DFT results

[PBE+U] FeVMoO7 (space group P-1): formation energy = -2.04 eV per atom
[r²SCAN] GdPt2HgIn6 (space group I4/mmm): density = 10.46 g/cm³, energy above competing phases = 4 meV/atom, cohesive energy = 3.59 eV/atom, states at Fermi level = 0.31 per eV per atom
[HSEsol] MgZnTeSe (space group Cc): calculated band gap = 2.69 eV
[PBE] boroethane (space group P2_1/c), nonmagnetic calculation: volume = 13.5 Å³ per atom
[HSE06] silver hexachloroplatinate(IV) (space group R-3): calculated band gap = 2.78 eV
[r²SCAN] Mo2ZnN (space group P6_3/mmc): net magnetic moment = 0.00 μB per atom
[r²SCAN] TcMnAs (space group P-62m): density = 8.53 g/cm³, cohesive energy = 4.42 eV/atom, states at Fermi level = 0.52 per eV per atom
[r²SCAN] RbFe4S5 (space group C2/m): largest atomic moment = 3.12 μB, magnetisation = 0.00 T, lead of parallel spins over the best other order = -384 meV per magnetic atom
[r²SCAN] Ga3Al2As5 (space group I-4m2): net magnetic moment = 0.00 μB per atom
[r²SCAN] Sc2Zr3Sb4 (space group P6_3/mcm): largest atomic moment = 0.20 μB, magnetisation = 0.03 T, size of the spin polarisation at Fermi level = 4 %, lead of parallel spins over the best other order = 0.0 meV per magnetic atom
[r²SCAN] LaRh2SnSi (space group P4/nmm): density = 8.42 g/cm³, energy above competing phases = 34 meV/atom, cohesive energy = 5.52 eV/atom, states at Fermi level = 0.53 per eV per atom
[r²SCAN] cubic rubidium lead trifluoride: net magnetic moment = 0.00 μB per atom
[r²SCAN] PaMn2P2 (space group I4/mmm): density = 8.79 g/cm³, cohesive energy = 4.76 eV/atom, states at Fermi level = 0.598 per eV per atom
[r²SCAN] Ca2MnOsO6 (space group P21/c): formation energy = -2.32 eV per atom
[r²SCAN] CeMnC (space group P4_2/mmc): formation energy = -0.22 eV per atom
[PBE] MgV2F6 (space group P2): volume = 12.0 Å³ per atom
[r2SCAN+rVV10] Li2PtO3 (space group C2/m): density = 7.77 g/cm³, cohesive energy = 4.51 eV/atom
[r2SCAN+U+rVV10] K3Fe2Cl9 (space group R3m): net magnetic moment = 0.00 μB per atom
[r2SCAN+rVV10] CsRbFe2Te4 (space group C2): largest atomic moment = 3.35 μB, magnetisation = 0.00 T, lead of parallel spins over the best other order = -392 meV per magnetic atom
[r2SCAN+rVV10] CNCl3 (space group Pnma): net magnetic moment = 0.00 μB per atom
[r²SCAN] Ta2Fe3Co (space group P6_3/mmc): self-consistent anisotropy field in r2SCAN = 16.2 T, self-consistent magnetic hardness κ in r2SCAN = 2.61, self-consistent bound on the energy product in r2SCAN = 283 kJ/m³, magnetisation μ0M in r2SCAN = 1.19 T
[PBE linear response, Monte Carlo] MnAgAu (space group Pnma), transition: Curie: Curie temperature by linear response = 527 K
[r²SCAN] Li3Pt2H12 (space group P-4m2): density of H s states at the Fermi level = 0.081 per eV per atom of any kind
[r²SCAN] trigonal yttrium oxide fluoride: density = 5.23 g/cm³, energy above competing phases = -28 meV/atom, cohesive energy = 6.82 eV/atom [experimental value: density 5.23 g/cm³ (rhombohedral, powder, X-ray density, X-ray diffraction)]
[HSE06] Cs2AuInF6 (space group Fm-3m): calculated band gap = 2.49 eV
[PBE] EuGa2Te4 (space group I422): net magnetic moment = 0.00 μB per atom
[HSE06] Rb4CO2(C2O4)2 (space group P2/m): calculated band gap = 4.60 eV
[r²SCAN] CaZn9O10 (space group Cm): density = 5.34 g/cm³, cohesive energy = 3.96 eV/atom
[r²SCAN] CsKSi2 (space group C2/c): volume = 36.8 Å³ per atom
[r2SCAN, from the Fermi surface] Th3SiAs2 (space group P4/nmm): mean plasma frequency = 3.76 eV
[r²SCAN] Co9Ni (space group R-3m): net magnetic moment = 1.72 μB per atom
[a test of r2SCAN's magnetic order (no splitting calculated)] Co2(OH)3Cl (space group R-3m): mean altermagnetic splitting in HSE06 = 0.000 eV